Computed values

At the r2SCAN level, SrAl2Sn2 in I4/mmm, tetragonal shows a dNN(Al–Sn) of 2.79 Å and a dNN(Sr–Sn) of 3.57 Å.
According to r2SCAN, WRh2Cu in Pmmn has a lightness in the CIE L*a*b* color space of 81, a redness (a*) of 2, a b* coordinate in CIELAB colour space of -1 and a CIELAB chroma C* of 2.
At the r2SCAN+U level, Sr3BiMn2Ti2O12 in C2/m, monoclinic shows a Mn-site μ_spin magnitude (incl. SOC) of 2.95 μ_B.
According to r2SCAN, Nb6Mo5Mn in Immm, orthorhombic has a mean atomic volume of 16.5 Å3/atom.
According to r2SCAN, CuAl6Si2 in P-62m has a hyperbolic bandwidth of 0.00 eV and a mean imaginary part of the interband dielectric function from 800 to 2500 nm of 79.
At the r2SCAN+rVV10 level, LiCeBiS4 in Imma, orthorhombic shows a Bader partial charge averaged over Li sites of 0.91 e, a Bader partial charge averaged over Ce sites of 1.97 e, a Bader partial charge averaged over Bi sites of 1.38 e and a Bader partial charge averaged over S sites of -1.07 e.
According to r2SCAN, Ca2FeAuN in P4/mmm, tetragonal has an imaginary part of the interband dielectric function at 3 eV of 6.8 and an imaginary part of the interband dielectric function at 5 eV of 5.3.
At the r2SCAN level, Y3IrO6 in R-3, rhombohedral shows a non-SOC r2SCAN band gap of 2.46 eV.
At the r2SCAN+U level, LiAgCuCl4 in Imma, orthorhombic shows a dNN(Cu–Cl) of 2.27 Å, a dNN(Li–Cl) of 2.52 Å and a dNN(Ag–Cl) of 2.54 Å.
According to r2SCAN, La3NiPt2Sn3 in P-62m, hexagonal has a real part of the dielectric function at 633 nm of 0.88 and an imaginary part of the relative permittivity at 633 nm of 20.
At the r2SCAN shifted to the HSE06 gap level, SrAu2O4 in I41/a shows a n∞ of 2.33, an optical permittivity ε_opt of 5.42, an index of refraction at 589 nm of 2.43, a long-wavelength refractive-index anisotropy of 0.212, a double refraction for 589 nm light of 0.245 and an Abbe no. of 17.
At the r2SCAN level, BaMgAgGa2 in Imm2, orthorhombic shows a Bader partial charge averaged over Ba sites of 1.22 e, a Bader partial charge averaged over Mg sites of 1.42 e, a Bader partial charge averaged over Ag sites of -1.09 e and a Bader partial charge averaged over Ga sites of -0.77 e.
At the r2SCAN+U level, NaZr2VF11 in C2/m, monoclinic shows an antiferromagnetic-to-paramagnetic transition temperature of 1.8 K, a mean-field estimate of the ordering temperature of 3.2 K, a Curie-Weiss temperature θCW of -3.5 K, a spin-wave bandwidth of 0.57 meV, a speed of the fastest magnons of 0.40 km s⁻¹ and a lowest magnon velocity of 0.11 km s⁻¹.
According to r2SCAN, Mn2Ni5As3 in Cmc2_1, orthorhombic has a dNN(Ni–As) of 2.28 Å, a dNN(Mn–As) of 2.54 Å and a dNN(Mn–Ni) of 2.57 Å.
According to r2SCAN, MgMn2S4 in Imma, orthorhombic has a valence-band separation Ev1 − Ev2 within the VBM spin channel of 0.02 eV.
At the r2SCAN level, Y3InC3 in Pmma shows a Bader volume averaged over Y sites of 16.2 Å³, a Bader volume averaged over In sites of 33.1 Å³ and a Bader volume averaged over C sites of 16.5 Å³.
According to r2SCAN+rVV10, C12H12O3S in P-1, triclinic has a Bader partial charge averaged over C sites of 0.19 e, a Bader partial charge averaged over H sites of 0.11 e, a Bader partial charge averaged over O sites of -1.22 e and a Bader partial charge averaged over S sites of 0.09 e.
At the HSE06 level, Ni3PoO6 in R3, rhombohedral shows a calculated energy band gap of 1.28 eV.
According to HSE06, NaLa2PaN4 in Fmm2 has a calculated minimum direct band gap of 1.38 eV, a calculated Eg (with SOC) of 1.06 eV and a calculated smallest direct gap including spin–orbit coupling (SOC) of 1.18 eV.
At the r2SCAN shifted to the HSE06 gap+SOC level, Rb3CaPb2Br9 in P-3m1, trigonal shows a n∞ of 1.92, an optical permittivity ε_opt of 3.68, an index of refraction at 589 nm of 2.04, a long-wavelength refractive-index anisotropy of 0.008, a double refraction for 589 nm light of 0.005 and an absorption threshold for vertical transitions at α = 1 μm⁻¹ of 2.68 eV.
At the r2SCAN level, Y2Co2SiC in Immm, orthorhombic shows an elastic tensor component C44 of 22.0 GPa, an elastic tensor component C55 of 33.8 GPa and an elastic tensor component C66 of 65.0 GPa.
At the r2SCAN level, CaPd2Si2 in P4/nmm, tetragonal shows an unscreened Drude plasma energy of 5.45 eV, a minimum unscreened plasma energy over polarizations of 3.98 eV, a lowest plasmon energy of 14.88 eV, a localised surface plasmon Q factor (−ε1/ε2) for 633 nm light of 1.1, a solar-weighted absorptance of an optically thick sample of 30 % and a luminous transmittance T_lum for a 10 nm thin film of 40 %.
According to r2SCAN, In2ZrF11 in Ibam, orthorhombic has an effective mass of electrons along the crystallographic b axis of 14 m_0.
According to r2SCAN, caesium hexafluorogermanate (Cs2GeF6) in Fm-3m, cubic has an effective mass of electrons of 0.61 m_0.